First-principles data

At the DFT-r2SCAN level, Nd2W2O9 in P-1, #2 shows a calculated band gap of 1.66 eV.